La3Au4In4 [Immm] by DFT (r2SCAN) -> plasma frequency 3.19 eV, square root of the mean-square Fermi velocity 3.91 ×10⁵ m/s, bulk resistivity × electron mean free path 20.8 ×10⁻¹⁶ Ω m², minimum plasma energy ħω_p 2.62 eV, largest intraband plasma frequency 4.00 eV, ρ0λ along the best axis 13.3 ×10⁻¹⁶ Ω m²
Sr2Ir5Zn12 [R-3m] by DFT (r2SCAN) -> plasma frequency 2.34 eV, square root of the mean-square Fermi velocity 2.47 ×10⁵ m/s, bulk resistivity × electron mean free path 23.9 ×10⁻¹⁶ Ω m², minimum plasma energy ħω_p 2.10 eV, largest intraband plasma frequency 2.76 eV, ρ0λ along the best axis 17.5 ×10⁻¹⁶ Ω m²
Rh2AgSn4 [R-3m] by DFT (r2SCAN) -> plasma frequency 5.69 eV, square root of the mean-square Fermi velocity 8.35 ×10⁵ m/s, bulk resistivity × electron mean free path 12.8 ×10⁻¹⁶ Ω m², minimum plasma energy ħω_p 3.39 eV, largest intraband plasma frequency 6.54 eV, ρ0λ along the best axis 9.75 ×10⁻¹⁶ Ω m²
CrNbSe4S [P21/m] by r2SCAN+rVV10 -> plasma frequency 1.52 eV, square root of the mean-square Fermi velocity 2.60 ×10⁵ m/s, bulk resistivity × electron mean free path 61.0 ×10⁻¹⁶ Ω m², minimum plasma energy ħω_p 0.60 eV, largest intraband plasma frequency 2.31 eV, ρ0λ along the best axis 28.2 ×10⁻¹⁶ Ω m²
Pd12GaSb3 [P4/mmm] by DFT (r2SCAN) -> plasma frequency 3.17 eV, square root of the mean-square Fermi velocity 3.55 ×10⁵ m/s, bulk resistivity × electron mean free path 19.1 ×10⁻¹⁶ Ω m², minimum plasma energy ħω_p 2.54 eV, largest intraband plasma frequency 3.45 eV, ρ0λ along the best axis 16.1 ×10⁻¹⁶ Ω m²
CaY3Si8 [P-4m2] by DFT (r2SCAN) -> plasma frequency 4.65 eV, square root of the mean-square Fermi velocity 6.89 ×10⁵ m/s, bulk resistivity × electron mean free path 16.8 ×10⁻¹⁶ Ω m², minimum plasma energy ħω_p 3.44 eV, largest intraband plasma frequency 5.15 eV, ρ0λ along the best axis 14.0 ×10⁻¹⁶ Ω m²
BiCuSnS4 [Imma] by DFT (r2SCAN) -> plasma frequency 0.31 eV, square root of the mean-square Fermi velocity 1.97 ×10⁵ m/s, minimum plasma energy ħω_p 0.26 eV, largest intraband plasma frequency 0.37 eV, ρ0λ along the best axis 940 ×10⁻¹⁶ Ω m²
lithium superoxide [P21/c] by DFT (r2SCAN) -> plasma frequency 0.28 eV, square root of the mean-square Fermi velocity 0.76 ×10⁵ m/s, bulk resistivity × electron mean free path 503 ×10⁻¹⁶ Ω m², minimum plasma energy ħω_p 0.23 eV, largest intraband plasma frequency 0.32 eV, ρ0λ along the best axis 409 ×10⁻¹⁶ Ω m²
CePd3In2 [Pnma] by DFT (r2SCAN) -> plasma frequency 2.92 eV, square root of the mean-square Fermi velocity 3.83 ×10⁵ m/s, bulk resistivity × electron mean free path 23.9 ×10⁻¹⁶ Ω m², minimum plasma energy ħω_p 2.07 eV, largest intraband plasma frequency 3.83 eV, ρ0λ along the best axis 14.0 ×10⁻¹⁶ Ω m²
Y2MnAuC [P4/mmm] by DFT (r2SCAN) -> plasma frequency 3.09 eV, square root of the mean-square Fermi velocity 4.40 ×10⁵ m/s, bulk resistivity × electron mean free path 24.1 ×10⁻¹⁶ Ω m², minimum plasma energy ħω_p 2.98 eV, largest intraband plasma frequency 3.31 eV, ρ0λ along the best axis 22.0 ×10⁻¹⁶ Ω m²
MgIrPtB [Amm2] by DFT (r2SCAN) -> plasma frequency 5.21 eV, square root of the mean-square Fermi velocity 8.00 ×10⁵ m/s, bulk resistivity × electron mean free path 15.3 ×10⁻¹⁶ Ω m², minimum plasma energy ħω_p 3.82 eV, largest intraband plasma frequency 6.29 eV, ρ0λ along the best axis 10.4 ×10⁻¹⁶ Ω m²
PrNiIn [P-62m] by DFT (r2SCAN) -> plasma frequency 3.27 eV, square root of the mean-square Fermi velocity 2.88 ×10⁵ m/s, bulk resistivity × electron mean free path 16.0 ×10⁻¹⁶ Ω m², minimum plasma energy ħω_p 2.80 eV, largest intraband plasma frequency 4.06 eV, ρ0λ along the best axis 10.2 ×10⁻¹⁶ Ω m²
Sr3Cu3Zn8 [Immm] by DFT (r2SCAN) -> plasma frequency 4.52 eV, square root of the mean-square Fermi velocity 6.06 ×10⁵ m/s, bulk resistivity × electron mean free path 16.3 ×10⁻¹⁶ Ω m², minimum plasma energy ħω_p 3.65 eV, largest intraband plasma frequency 5.14 eV, ρ0λ along the best axis 13.4 ×10⁻¹⁶ Ω m²
Pd2Se3 [R-3c] by DFT (r2SCAN) -> plasma frequency 3.51 eV, square root of the mean-square Fermi velocity 4.56 ×10⁵ m/s, bulk resistivity × electron mean free path 19.1 ×10⁻¹⁶ Ω m², minimum plasma energy ħω_p 3.47 eV, largest intraband plasma frequency 3.52 eV, ρ0λ along the best axis 18.5 ×10⁻¹⁶ Ω m²
Zr2VMn3 [R-3m] by DFT (r2SCAN) -> plasma frequency 2.41 eV, square root of the mean-square Fermi velocity 2.76 ×10⁵ m/s, bulk resistivity × electron mean free path 27.6 ×10⁻¹⁶ Ω m², minimum plasma energy ħω_p 2.07 eV, largest intraband plasma frequency 2.56 eV, ρ0λ along the best axis 26.3 ×10⁻¹⁶ Ω m²
Sr2Au6Si [Fm-3m] by DFT (r2SCAN) -> plasma frequency 5.99 eV, square root of the mean-square Fermi velocity 9.79 ×10⁵ m/s, bulk resistivity × electron mean free path 14.2 ×10⁻¹⁶ Ω m²
Cu3Au7Al2 [P-1] by DFT (r2SCAN) -> plasma frequency 5.77 eV, square root of the mean-square Fermi velocity 9.02 ×10⁵ m/s, bulk resistivity × electron mean free path 13.9 ×10⁻¹⁶ Ω m², minimum plasma energy ħω_p 4.64 eV, largest intraband plasma frequency 6.31 eV, ρ0λ along the best axis 11.6 ×10⁻¹⁶ Ω m²
BaSn2Bi [Cm] by r2SCAN+rVV10 -> plasma frequency 3.02 eV, square root of the mean-square Fermi velocity 5.12 ×10⁵ m/s, bulk resistivity × electron mean free path 30.5 ×10⁻¹⁶ Ω m², minimum plasma energy ħω_p 2.42 eV, largest intraband plasma frequency 3.72 eV, ρ0λ along the best axis 22.2 ×10⁻¹⁶ Ω m²
Sr3Pt5Al6 [Pmmn] by DFT (r2SCAN) -> plasma frequency 3.66 eV, square root of the mean-square Fermi velocity 4.72 ×10⁵ m/s, bulk resistivity × electron mean free path 19.0 ×10⁻¹⁶ Ω m², minimum plasma energy ħω_p 1.90 eV, largest intraband plasma frequency 4.88 eV, ρ0λ along the best axis 11.3 ×10⁻¹⁶ Ω m²
La6CoIrAu2 [P21/c] by DFT (r2SCAN) -> plasma frequency 1.88 eV, square root of the mean-square Fermi velocity 1.97 ×10⁵ m/s, bulk resistivity × electron mean free path 30.0 ×10⁻¹⁶ Ω m², minimum plasma energy ħω_p 1.78 eV, largest intraband plasma frequency 1.97 eV, ρ0λ along the best axis 27.7 ×10⁻¹⁶ Ω m²
Sr2Pd3Ga5 [Ibam] by DFT (r2SCAN) -> plasma frequency 3.35 eV, square root of the mean-square Fermi velocity 4.77 ×10⁵ m/s, bulk resistivity × electron mean free path 22.4 ×10⁻¹⁶ Ω m², minimum plasma energy ħω_p 2.77 eV, largest intraband plasma frequency 3.99 eV, ρ0λ along the best axis 16.3 ×10⁻¹⁶ Ω m²
Mn23B2C4 [Imm2] by DFT (r2SCAN) -> plasma frequency 0.95 eV, square root of the mean-square Fermi velocity 0.80 ×10⁵ m/s, bulk resistivity × electron mean free path 46.8 ×10⁻¹⁶ Ω m², minimum plasma energy ħω_p 0.89 eV, largest intraband plasma frequency 1.06 eV, ρ0λ along the best axis 39.8 ×10⁻¹⁶ Ω m²
Au3GeP7 [P21/m] by DFT (r2SCAN) -> plasma frequency 1.14 eV, square root of the mean-square Fermi velocity 3.48 ×10⁵ m/s, bulk resistivity × electron mean free path 143 ×10⁻¹⁶ Ω m², minimum plasma energy ħω_p 0.77 eV, largest intraband plasma frequency 1.33 eV, ρ0λ along the best axis 98.5 ×10⁻¹⁶ Ω m²
Ru2GaP [P4/mmm] by DFT (r2SCAN) -> plasma frequency 6.20 eV, square root of the mean-square Fermi velocity 9.80 ×10⁵ m/s, bulk resistivity × electron mean free path 12.9 ×10⁻¹⁶ Ω m², minimum plasma energy ħω_p 5.22 eV, largest intraband plasma frequency 6.63 eV, ρ0λ along the best axis 11.3 ×10⁻¹⁶ Ω m²